Calculated properties

When Ti5Ni4In (P4/m) is calculated with DFT-r2SCAN, the Ti 3d contribution to N(EF) in states per eV per Ti atom is 0.98, the Ni 3d contribution to N(EF) in states per eV per Ni atom is 0.35, the In 5s contribution to N(EF) in states per eV per In atom is 0.022 and the In 5p contribution to N(EF) in states per eV per In atom is 0.31.

When monoclinic HfTi₂Ni₂Pd₂As₄ (Pm) is calculated with DFT-r2SCAN, the Hf 5d contribution to N(EF) in states per eV per Hf atom is 0.12, the Ti 3d contribution to N(EF) in states per eV per Ti atom is 0.30, the Ni 3d contribution to N(EF) in states per eV per Ni atom is 0.13, the Pd 4d contribution to N(EF) in states per eV per Pd atom is 0.065, the As 4s contribution to N(EF) in states per eV per As atom is 0.003 and the As 4p contribution to N(EF) in states per eV per As atom is 0.057.

When orthorhombic Ti₃NiIr₂Zn₂Al (Amm2) is calculated with DFT-r2SCAN, the Ti 3d contribution to N(EF) in states per eV per Ti atom is 1.07, the Ni 3d contribution to N(EF) in states per eV per Ni atom is 0.52, the Ir 5d contribution to N(EF) in states per eV per Ir atom is 0.24, the Zn 3d contribution to N(EF) in states per eV per Zn atom is 0.013 and the Al 3p contribution to N(EF) in states per eV per Al atom is 0.41.

When monoclinic ordered In₃.₅Ga₀.₅Bi (C2/c) is calculated with r2SCAN+rVV10, the In 5s contribution to N(EF) in states per eV per In atom is 0.11, the In 5p contribution to N(EF) in states per eV per In atom is 0.26, the Ga 4s contribution to N(EF) in states per eV per Ga atom is 0.086, the Ga 4p contribution to N(EF) in states per eV per Ga atom is 0.30, the Bi 6s contribution to N(EF) in states per eV per Bi atom is 0.045 and the Bi 6p contribution to N(EF) in states per eV per Bi atom is 0.43.

We ran DFT-r2SCAN on orthorhombic La₂Co₃Ga (Fmmm) and found that its La 5d contribution to N(EF) in states per eV per La atom is 0.49, its La 4f contribution to N(EF) in states per eV per La atom is 0.070, its Co 3d contribution to N(EF) in states per eV per Co atom is 0.54, its Ga 4s contribution to N(EF) in states per eV per Ga atom is 0.047 and its Ga 4p contribution to N(EF) in states per eV per Ga atom is 0.57.

We ran DFT-r2SCAN on orthorhombic MgCu₅Zn₇ (Imm2) and found that its Cu 3d contribution to N(EF) in states per eV per Cu atom is 0.054 and its Zn 3d contribution to N(EF) in states per eV per Zn atom is 0.004.

We ran DFT-r2SCAN on Cu2Zn5 (C2/c) and found that its Cu 3d contribution to N(EF) in states per eV per Cu atom is 0.063 and its Zn 3d contribution to N(EF) in states per eV per Zn atom is 0.005.

We ran r2SCAN+rVV10 on monoclinic KCuUSe₄ (P2₁/m) and found that its Cu 3d contribution to N(EF) in states per eV per Cu atom is 0.11, its U 6d contribution to N(EF) in states per eV per U atom is 0.044, its U 5f contribution to N(EF) in states per eV per U atom is 0.75 and its Se 4p contribution to N(EF) in states per eV per Se atom is 0.11.

We ran DFT-r2SCAN on V6CoNi (Pm-3) and found that its V 3d contribution to N(EF) in states per eV per V atom is 0.94, its Co 3d contribution to N(EF) in states per eV per Co atom is 0.70 and its Ni 3d contribution to N(EF) in states per eV per Ni atom is 1.03.

When SrCaPd (P21/m) is calculated with r2SCAN+rVV10, the Sr 4d contribution to N(EF) in states per eV per Sr atom is 0.59, the Ca 3d contribution to N(EF) in states per eV per Ca atom is 0.31 and the Pd 4d contribution to N(EF) in states per eV per Pd atom is 0.069.

When hexagonal CePtSn (P6̄2m) is calculated with DFT-r2SCAN, the Ce 5d contribution to N(EF) in states per eV per Ce atom is 0.29, the Ce 4f contribution to N(EF) in states per eV per Ce atom is 0.28, the Pt 5d contribution to N(EF) in states per eV per Pt atom is 0.096, the Sn 5s contribution to N(EF) in states per eV per Sn atom is 0.031 and the Sn 5p contribution to N(EF) in states per eV per Sn atom is 0.12.

When tetragonal Cu₄AuZn₄ (I4/mmm) is calculated with DFT-r2SCAN, the Cu 3d contribution to N(EF) in states per eV per Cu atom is 0.082, the Au 5d contribution to N(EF) in states per eV per Au atom is 0.073 and the Zn 3d contribution to N(EF) in states per eV per Zn atom is 0.007.

We ran DFT-r2SCAN on orthorhombic Ca₆Cu₂Ga (Immm) and found that its Ca 3d contribution to N(EF) in states per eV per Ca atom is 0.54, its Cu 3d contribution to N(EF) in states per eV per Cu atom is 0.054, its Ga 4s contribution to N(EF) in states per eV per Ga atom is 0.015 and its Ga 4p contribution to N(EF) in states per eV per Ga atom is 0.90.

When monoclinic La₄Pt₃Au₅ (Pm) is calculated with DFT-r2SCAN, the La 5d contribution to N(EF) in states per eV per La atom is 0.65, the La 4f contribution to N(EF) in states per eV per La atom is 0.078, the Pt 5d contribution to N(EF) in states per eV per Pt atom is 0.11 and the Au 5d contribution to N(EF) in states per eV per Au atom is 0.045.

When tetragonal SrIrAgGe (P4/nmm) is calculated with DFT-r2SCAN, the Sr 4d contribution to N(EF) in states per eV per Sr atom is 0.56, the Ir 5d contribution to N(EF) in states per eV per Ir atom is 0.33, the Ag 4d contribution to N(EF) in states per eV per Ag atom is 0.031, the Ge 4s contribution to N(EF) in states per eV per Ge atom is 0.041 and the Ge 4p contribution to N(EF) in states per eV per Ge atom is 0.27.

When trigonal ordered Ba₀.₇₅Ca₀.₂₅Zn₂ (P3m1) is calculated with DFT-r2SCAN, the Ba 5d contribution to N(EF) in states per eV per Ba atom is 0.85, the Ca 3d contribution to N(EF) in states per eV per Ca atom is 0.56 and the Zn 3d contribution to N(EF) in states per eV per Zn atom is 0.007.